Computed values

Compound  Space group  System  Method  Remark  Result
Bi3 Fe1 La2 Rh4  P-4m2  -  r²SCAN  not the ground state  N(E) within ~0.2 eV of E$_{F}$ 0.626 states/eV per atom; spin polarisation near the Fermi level -33.23 %; Voigt–Reuss–Hill shear modulus 23.59 GPa; VRH-averaged elastic modulus E 65.95 GPa; C$_{11}$ 144.8 GPa; C$_{12}$ 63.64 GPa
Ba1 Bi1 S1 Se1  R3m  fixed CaBiSeS cell  r²SCAN  -  N(E) within ~0.2 eV of E$_{F}$ 0.458 states/eV per atom; mean Fermi speed 4.665 10⁵ m/s
C5 Hf1 Ti3 W1  R3m  P = 6 GPa  LAK  -  N(E) within ~0.2 eV of E$_{F}$ 0.196 states/eV per atom
Au1 Sr4 Zn3  Pmm2  biaxial ε$_{∥}$ = -1%, (001) plane  vdW-DF-C09  -  N(E) within ~0.2 eV of E$_{F}$ 0.729 states/eV per atom; strain energy per atom 0.983 meV atom⁻¹; mean biaxial stress (tension positive) -0.608 GPa
nickeline (NiAs)  -  biaxial ε$_{∥}$ = +1.5%, (0001) plane  WC  -  N(E) within ~0.2 eV of E$_{F}$ 0.622 states/eV per atom; mean Fermi speed 5.178 10⁵ m/s
Al6 Cu1  C2/m  P = 5 GPa  r²SCAN  -  N(E) within ~0.2 eV of E$_{F}$ 0.301 states/eV per atom
Hf2LiNi3Al2  P3m1  on the lattice of Hf2PdNi3Al2  GGA-PBEsol  -  N(E) within ~0.2 eV of E$_{F}$ 0.631 states/eV per atom
Si4 Ti3  C2/m  -  r²SCAN  -  N(E) within ~0.2 eV of E$_{F}$ 0.559 states/eV per atom
N2 Sc1 Ti1  P4/mmm  fixed ScZrN$_{2}$ cell  r²SCAN  -  N(E) within ~0.2 eV of E$_{F}$ 0.341 states/eV per atom; mean Fermi speed 5.613 10⁵ m/s
Pt1 Si4 Ti2 Zr1  Pm  -  HSE06  -  N(E) within ~0.2 eV of E$_{F}$ 0.243 states/eV per atom
TaV2C  Cmcm  -  WC  -  N(E) within ~0.2 eV of E$_{F}$ 0.443 states/eV per atom
FeBr4  I-42m  -  OFR2  -  N(E) within ~0.2 eV of E$_{F}$ 0.876 states/eV per atom; spin polarisation near the Fermi level 98.84 %; largest local spin magnetic moment μ$_{spin}$ 3.307 μ_B